Task: estimate the DFT-r2SCAN result for the barium platinum oxide BaPtO3 (Pbca).
Answer: ρ$_{calc}$ 8.16 g/cm^3, E$_{hull}$ (compound itself excluded from the hull) -74 meV per atom and E$_{coh}$ 4.99 eV/atom

Q: What does DFT-r2SCAN give for La$_{2}$O$_{3}$ (P6$_{3}$mc, No. 186) (non-spin-polarized)?
A: The ρ$_{calc}$ is 6.49 g/cm^3 and the E$_{coh}$ is 6.83 eV/atom.
Experimentally, La2O3 (P-3m1) has a density of 6.51 g/cm³ (approximate) and a cohesive energy of 7.0141 eV per atom (0 K).

Task: estimate the DFT-r2SCAN result for Cu$_{5}$TeS$_{3}$ (R3m, No. 160).
Answer: ρ$_{calc}$ 5.64 g/cm^3, E$_{hull}$ (compound itself excluded from the hull) 13 meV per atom, E$_{coh}$ 3.62 eV/atom and total density of states (TDOS) at E$_{F}$ 0.51 per eV per atom

Task: estimate the DFT-r2SCAN result for Ti$_{2}$CdN (P$\bar{3}$m1, No. 164).
Answer: ρ$_{calc}$ 6.46 g/cm^3, E$_{hull}$ (compound itself excluded from the hull) 11 meV per atom, E$_{coh}$ 4.91 eV/atom and total density of states (TDOS) at E$_{F}$ 0.59 per eV per atom

Q: What does DFT-r2SCAN give for Bi$_{2}$O$_{3}$ (P1, No. 1)?
A: The ρ$_{calc}$ is 9.16 g/cm^3, the E$_{hull}$ (compound itself excluded from the hull) is 19 meV per atom and the E$_{coh}$ is 3.88 eV/atom.
As measured, Bi2O3 (P21/c) has a cohesive energy of 3.5977 eV per atom (298.15 K, enthalpy of atomisation at 298 K). As measured, Bi2O3 (monoclinic, P21/c) has a density of 9200 kg/m³.

Task: estimate the DFT-r2SCAN result for MoRe$_{7}$Al$_{4}$ (P4mm, No. 99).
Answer: ρ$_{calc}$ 14.51 g/cm^3, E$_{hull}$ (compound itself excluded from the hull) 70 meV per atom, E$_{coh}$ 6.30 eV/atom and total density of states (TDOS) at E$_{F}$ 0.45 per eV per atom

Task: estimate the DFT-r2SCAN result for NaIr$_{2}$B$_{2}$ (I4/mmm, No. 139).
Answer: ρ$_{calc}$ 9.12 g/cm^3, E$_{coh}$ 5.85 eV/atom and total density of states (TDOS) at E$_{F}$ 0.254 per eV per atom

Task: estimate the r²SCAN+rVV10 result for GaTaF$_{6}$ (P2/c, No. 13).
Answer: ρ$_{calc}$ 5.03 g/cm^3, E$_{hull}$ (compound itself excluded from the hull) 34 meV per atom and E$_{coh}$ 5.16 eV/atom

Task: estimate the DFT-r2SCAN result for Ti$_{3}$TaO$_{2}$ (Cmcm, No. 63).
Answer: ρ$_{calc}$ 7.95 g/cm^3, E$_{hull}$ (compound itself excluded from the hull) 151 meV per atom, E$_{coh}$ 6.39 eV/atom and total density of states (TDOS) at E$_{F}$ 0.64 per eV per atom

Q: What does LAK give for BaSrMgP$_{2}$ (Cmc2$_{1}$, No. 36)?
A: The ρ$_{calc}$ is 3.55 g/cm^3 and the E$_{hull}$ (compound itself excluded from the hull) is 57 meV per atom.

Task: estimate the r²SCAN+rVV10 result for GaHfSe$_{3}$ (R3m, No. 160).
Answer: ρ$_{calc}$ 6.47 g/cm^3, E$_{hull}$ (compound itself excluded from the hull) 0 meV per atom and E$_{coh}$ 4.76 eV/atom

Task: estimate the DFT-r2SCAN result for GeSb7 (Pm).
Answer: ρ$_{calc}$ 6.26 g/cm^3, E$_{hull}$ (compound itself excluded from the hull) 54 meV per atom, E$_{coh}$ 2.66 eV/atom and total density of states (TDOS) at E$_{F}$ 0.25 per eV per atom

Task: estimate the DFT-r2SCAN result for Ta12Nb12In7C12 (P-6m2).
Answer: ρ$_{calc}$ 10.82 g/cm^3, E$_{hull}$ (compound itself excluded from the hull) -1 meV per atom, E$_{coh}$ 7.09 eV/atom and total density of states (TDOS) at E$_{F}$ 0.33 per eV per atom

Task: estimate the optB86b-vdW result for AgPdTe$_{4}$ (P$\bar{3}$m1, No. 164).
Answer: ρ$_{calc}$ 7.91 g/cm^3, E$_{hull}$ (compound itself excluded from the hull) 26 meV per atom and total density of states (TDOS) at E$_{F}$ 0.68 per eV per atom

Q: What does r²SCAN+rVV10 give for Rh$_{2}$InAl (Fm$\bar{3}$m, No. 225)?
A: The ρ$_{calc}$ is 9.76 g/cm^3, the E$_{hull}$ (compound itself excluded from the hull) is 88 meV per atom, the E$_{coh}$ is 5.26 eV/atom and the total density of states (TDOS) at E$_{F}$ is 0.39 per eV per atom.

Q: What does r²SCAN+rVV10 give for Ba$_{9}$Ga$_{8}$C$_{48}$ (P$\bar{6}$m2, No. 187)?
A: The ρ$_{calc}$ is 4.01 g/cm^3, the E$_{hull}$ (compound itself excluded from the hull) is 22 meV per atom, the E$_{coh}$ is 6.56 eV/atom and the total density of states (TDOS) at E$_{F}$ is 0.27 per eV per atom.